Computed values

r²SCAN+rVV10 run on Si0.5Ge0.5(100), with OH on each dimer's Si and H on its Ge, on alternate sides of the row, etch step (*Ge)2(*GeH)Si(OH) + H2O(g) + H2O(g) → (*Ge)2Si(OH)2 + *GeH2 + H2O(g) (H2O breaking the Si-Ge dimer bond, with a second H2O as the proton's relay), at the Si that starts bonded to O at 1.66, Ge at 2.39, Ge at 2.39 and Ge at 2.46 Å, whose 2.46 Å bond breaks, 1.22 nm² cell (remark: one random arrangement of the alloy) finished: Si-O distance at the transition state (a bond that the reaction forms) = 1.72 Å, O-H distance at the transition state (a bond that the reaction forms) = 1.07 Å, Ge-H distance at the transition state (a bond that the reaction forms) = 2.34 Å, O-H bond length at the saddle point, shorter of two broken bonds = 0.99 Å, O-H bond length at the saddle point, longer of two broken bonds = 1.41 Å, scissile Si–Ge bond length in the transition structure = 3.47 Å
r²SCAN+rVV10 run on β-Si3N4(10-10) with 4.5 NH2 and 4.5 NH per nm², etch step (*N)2Si(OH)2 + H2O(g) + H2O(g) → (*N)Si(OH)3 + *NH + H2O(g) (H2O breaking the Si-N back bond, with a second H2O as the proton's relay; once the site has reacted with 1 H2O), 1.32 nm² cell finished: Si-O distance at the transition state (a bond that the reaction forms) = 1.95 Å, O-H distance at the transition state (a bond that the reaction forms) = 1.41 Å, N-H distance at the transition state (a bond that the reaction forms) = 1.20 Å, O-H bond length at the saddle point, shorter of two broken bonds = 1.06 Å, O-H bond length at the saddle point, longer of two broken bonds = 1.42 Å, scissile Si–N bond length in the transition structure = 1.96 Å
r²SCAN+rVV10 run on silanol-terminated SiO₂(101) in the α-cristobalite structure, α_OH = 4.9 OH/nm² (single silanols only), reaction O-SiHMe(OEt)* + O3 → O-SiH(OEt)(OOOMe)* (oxidant's insertion; following O-H* + SiHMe(OEt)2 → O-SiHMe(OEt)* + EtOH; the grafted Si is bonded to one O of the surface), 1.63 nm² surface cell finished: transition-state interatomic distance of the Si–O bond made in the reaction = 1.81 Å, transition-state interatomic distance of the C–O bond made in the reaction = 2.92 Å, d(Si–C) at the TS (bond cleaved) = 2.15 Å, lower bound on ν_imag at the transition state = 206 cm⁻¹